{"formula": "thermal ALD of Ti5Si3 on Si/Ti-terminated Ti5Si3(0001) from Ti(N(CH3)2)2Cl2, then Si2Cl6, then H2", "case": "doses: 10 Pa for 2 s then 100 Pa for 10 s then 100 Pa for 10 s, with 5 s purges", "xc": "a mean-field microkinetic model on r²SCAN+rVV10//rev-vdW-DF2 (worse than guessing on published processes)", "remark": "this model missed its lab check; growth from the precursor alone may be false; the model has no sink for the precursor's carbon, so any that stays limits growth; some by-products' volatility is assumed; no growth of Ti5Si3, with solid TiC favoured; that may be false, as this functional puts deposition too far uphill", "net Si gain per ALD cycle at a substrate temperature of 100 °C [atoms/nm²]": 0.00, "net Ti gain per ALD cycle at a substrate temperature of 100 °C [atoms/nm²]": 0.00}
{"formula": "thermal ALD process for TiSi2 with a TiBr4 dose, then a Si2H6 dose, on Si/Ti-terminated C54-TiSi2(131) (cell axes a < b < c)", "case": "doses: 10 Pa for 2 s then 100 Pa for 10 s, with 5 s purges", "xc": "a mean-field microkinetic model on r²SCAN+rVV10//rev-vdW-DF2 (worse than guessing on published processes)", "remark": "this model missed its lab check; some by-products' volatility is assumed; saturation is unsure, as dense layers rebuild the surface; no growth of TiSi2; that may be false, as this functional puts deposition too far uphill", "net Si gain per ALD cycle at a substrate temperature of 100 °C [atoms/nm²]": 0.00, "net Ti gain per ALD cycle at a substrate temperature of 100 °C [atoms/nm²]": 0.00, "net Si gain per ALD cycle at a substrate temperature of 200 °C [atoms/nm²]": 0.00, "net Ti gain per ALD cycle at a substrate temperature of 200 °C [atoms/nm²]": 0.00, "net Si gain per ALD cycle at a substrate temperature of 300 °C [atoms/nm²]": 0.00, "net Ti gain per ALD cycle at a substrate temperature of 300 °C [atoms/nm²]": 0.00}
{"formula": "thermal ALD of ZrSi2 on Si-terminated ZrSi2(021) (axes c < a < b) from ZrI4, then SiHCl3, then H2", "case": "doses: 10 Pa for 2 s then 100 Pa for 10 s then 100 Pa for 10 s, with 5 s purges", "xc": "a mean-field microkinetic model on optB88-vdW//rev-vdW-DF2 (worse than guessing on published processes)", "remark": "this model missed its lab check; some by-products' volatility is assumed; saturation is unsure, as dense layers rebuild the surface; etching; that may be false, as this functional puts deposition too far uphill", "net Si gain per ALD cycle at a substrate temperature of 300 °C [atoms/nm²]": -0.45, "net Zr gain per ALD cycle at a substrate temperature of 300 °C [atoms/nm²]": -0.23, "net Si gain per ALD cycle at a substrate temperature of 400 °C [atoms/nm²]": -2.6, "net Zr gain per ALD cycle at a substrate temperature of 400 °C [atoms/nm²]": -1.3}